Formula & Symmetry & Case & Functional & Plasma energy of the free electrons [eV] \\
\hline
TaTe$_4$W & Pmn2$_1$ & - & r2SCAN, from the optical spectrum & 2.40 \\
BFHf & P$\bar{3}$m1 & wavelength: 633, thickness: 10 & PBEsol, from the optical spectrum & 3.85 \\
CInSc$_2$ MAX phase & - & - & r2SCAN, from the optical spectrum & 4.08 \\
Al$_2$Ga$_3$Sc & P4/mmm & - & r2SCAN, from the optical spectrum & 6.24 \\